Simulation summary

| Compound | System | Functional | Remark | Added thermal resistivity at 300 K [m K/kW] |
|---|---|---|---|---|
| beta-silicon nitride | P atom occupying a Si lattice site (PSi), orientationally averaged, 1×10²⁰ cm⁻³ defects in the -3 charge state, P displaced on relaxation into an interstitial–vacancy-like pair, without phonon–carrier scattering | PBEsol (partly with r2SCAN force constants) + T-matrix and Boltzmann transport | the same calculation in r2SCAN missed its lab check on dopants that give free carriers; the defect's scattering is probably a little low; may not be converged in the phonon mesh; this method makes the pure crystal's conductivity far too high | 8.7 |